Calculated properties

When Pd (001) on top of Sr2TiO4 (001) is calculated with r²SCAN+rVV10, the separation between the metal and substrate slabs is 2.38 angstrom.
When Ce (001) on top of ZrO2-terminated BaZrO3 (001) is calculated with r²SCAN+rVV10, the separation between the metal and substrate slabs is 2.09 angstrom.
We ran r²SCAN+rVV10 on Cr (110) on top of La-terminated La2SiO5 (010) and found that its separation between the metal and substrate slabs is 1.38 angstrom.
When Cd (0001) on top of KTaO3 (110) is calculated with r²SCAN+rVV10, the separation between the metal and substrate slabs is 2.57 angstrom.
When V (110) on top of NaTaO3 (010) is calculated with r²SCAN+rVV10, the separation between the metal and substrate slabs is 1.73 angstrom.
When Ir (111) on top of Zr-terminated CaZrO3 (010) is calculated with r²SCAN+rVV10, the separation between the metal and substrate slabs is 2.11 angstrom.
We ran r²SCAN+rVV10 on Ta(110) on LaAlO3(11−20) (rhombohedral perovskite structure) and found that its separation between the metal and substrate slabs is 1.58 angstrom.
We ran r²SCAN+rVV10 on Bi (0001) on top of AlF3 (11−20) and found that its separation between the metal and substrate slabs is 1.99 angstrom.
We ran r²SCAN+rVV10 on Mo (110) on top of baddeleyite-type HfO2 (001) and found that its separation between the metal and substrate slabs is 1.51 angstrom.
When Pt (001) on top of KMgF3 (110) is calculated with r²SCAN+rVV10, the separation between the metal and substrate slabs is 2.13 angstrom.
We ran r²SCAN+rVV10 on Ir (001) on top of KTaO3 (110) and found that its separation between the metal and substrate slabs is 1.92 angstrom.
We ran r²SCAN+rVV10 on Ir (001) on top of LiNbO3 (11−20) and found that its separation between the metal and substrate slabs is 1.51 angstrom.
We ran r²SCAN+rVV10 on In(101) on ThO2(111) (fluorite structure) and found that its separation between the metal and substrate slabs is 2.68 angstrom.
When Ni (001) on top of corundum-type Al2O3 (01−12) is calculated with r²SCAN+rVV10, the separation between the metal and substrate slabs is 1.96 angstrom.
When Ni (001) on top of rutile-type TiO2 (101) is calculated with r²SCAN+rVV10, the separation between the metal and substrate slabs is 1.55 angstrom.
When Ru (0001) on top of Ta2O5 (100) is calculated with r²SCAN+rVV10, the separation between the metal and substrate slabs is 1.93 angstrom.